First-principles data

compound & space group & functional & result & expt. \\
\hline
AgBaYTe3 & Cmcm & PBE & mass density 6.03 g/cm³; energy relative to competing phases -28 meV per atom; cohesive energy Ec 3.92 eV atom⁻¹ & - \\
CoHfF₆ & P1̄, triclinic & r²SCAN+U & mass density 6.52 g/cm³; energy relative to competing phases 34 meV per atom & - \\
IrTeI & P6₃mc, hexagonal & r²SCAN+rVV10 & mass density 8.84 g/cm³; energy relative to competing phases 56 meV per atom; cohesive energy Ec 4.05 eV atom⁻¹ & - \\
Ba₃CuMnSbO₉ & Cmc2₁, orthorhombic & r²SCAN & mass density 6.58 g/cm³; cohesive energy Ec 4.96 eV atom⁻¹ & - \\
Sr₆NiI₁₀ & P1̄, triclinic & r²SCAN & mass density 3.95 g/cm³; energy relative to competing phases 153 meV per atom; cohesive energy Ec 3.23 eV atom⁻¹ & - \\
BaLu₂PtO₅ & P4/mbm, tetragonal & r²SCAN & mass density 10.44 g/cm³; energy relative to competing phases 44 meV per atom; cohesive energy Ec 6.31 eV atom⁻¹ & - \\
Fe(OH)Cl & Cmc21 & r²SCAN+U+rVV10 & mass density 3.47 g/cm³; energy relative to competing phases 47 meV per atom & - \\
KSmS₂ & R3̄m, rhombohedral & r²SCAN+rVV10 & mass density 3.95 g/cm³; energy relative to competing phases -178 meV per atom & - \\
VWRh6B2 & Fm-3m & r²SCAN & mass density 10.98 g/cm³; energy relative to competing phases 341 meV per atom; cohesive energy Ec 5.85 eV atom⁻¹; total density of states (TDOS) at EF 0.73 per eV per atom & - \\
CsRbZrF6 & F-43m & r²SCAN & mass density 3.79 g/cm³; energy relative to competing phases 51 meV per atom; cohesive energy Ec 5.01 eV atom⁻¹ & - \\
Lu₄PdGa₁₂ & Im3̄m, cubic & r²SCAN & mass density 9.02 g/cm³; energy relative to competing phases -17 meV per atom; cohesive energy Ec 3.84 eV atom⁻¹; total density of states (TDOS) at EF 0.16 per eV per atom & - \\
TaI₃Br & C2/m, monoclinic & r²SCAN+rVV10 & mass density 6.22 g/cm³; energy relative to competing phases 41 meV per atom; cohesive energy Ec 3.47 eV atom⁻¹ & - \\
defect chalcopyrite CdAl₂S₄ & - & r²SCAN & mass density 3.07 g/cm³; energy relative to competing phases -42 meV per atom; cohesive energy Ec 4.03 eV atom⁻¹ & density 3.06 g/cm³ (thiogallate) \\
Cr₂TaNbO₈ & Imm2, orthorhombic & PBEsol & mass density 6.55 g/cm³ & - \\
Cu(NO₃)₂ & P2₁/c, monoclinic & r²SCAN & mass density 2.37 g/cm³; energy relative to competing phases 29 meV per atom; cohesive energy Ec 3.73 eV atom⁻¹ & - \\
Mg₃Zn₃Sb₄ & P3m1, trigonal & r²SCAN & mass density 5.22 g/cm³; energy relative to competing phases 22 meV per atom; cohesive energy Ec 2.24 eV atom⁻¹; total density of states (TDOS) at EF 0.09 per eV per atom & - \\
cubic Na3SbSe4 & I-43m & r²SCAN+rVV10 & mass density 4.11 g/cm³; cohesive energy Ec 3.00 eV atom⁻¹ & - \\
Ag(NH3)Br & P21/m & r²SCAN+rVV10 & mass density 4.24 g/cm³; energy relative to competing phases 64 meV per atom; cohesive energy Ec 3.17 eV atom⁻¹ & - \\
VF₃ & I4₁32, cubic & r²SCAN+U & mass density 2.29 g/cm³; energy relative to competing phases 130 meV per atom & VF3 (R-3c): density 3.363 g/cm³ (292 K) \\
YAgSe₂ & P2₁2₁2₁, orthorhombic & r²SCAN & mass density 5.91 g/cm³; energy relative to competing phases 10 meV per atom; cohesive energy Ec 4.44 eV atom⁻¹ & density 5.79 g/cm³ (orthorhombic, AgErSe2 type, X-ray density) \\
ScPt2Ga & Fm-3m & PBE & mass density 12.71 g/cm³; energy relative to competing phases 35 meV per atom; cohesive energy Ec 5.40 eV atom⁻¹; total density of states (TDOS) at EF 0.45 per eV per atom & - \\
As₂O₃ & Fdd2, orthorhombic & r²SCAN+rVV10 & mass density 3.93 g/cm³; cohesive energy Ec 4.21 eV atom⁻¹ & As2O3 (cubic, Fd-3m): density 3.86 g/cm³; As2O3 (phase not stated): cohesive energy 4.16 eV per atom (heats of formation) \\
BeBCN₃ & P2₁, monoclinic & r²SCAN & mass density 2.60 g/cm³; cohesive energy Ec 6.15 eV atom⁻¹ & - \\
Cu₂SnTe₃ & Imm2, orthorhombic & r²SCAN & mass density 6.06 g/cm³; energy relative to competing phases 14 meV per atom; cohesive energy Ec 3.15 eV atom⁻¹; total density of states (TDOS) at EF 0.07 per eV per atom & Cu2SnTe3 (cubic, F-43m): density 6.23 g/cm³ \\